formula & symmetry & method & result \\
\hline
CsGaSe$_2$ & C2/c & HSE06 hybrid DFT & calculated smallest direct gap 3.54 eV \\
KBiO2 & C2/c & HSE06 hybrid DFT & calculated smallest direct gap 2.87 eV; volumetric mass density 5.90 g cm⁻³; energy relative to competing phases -37 meV per atom \\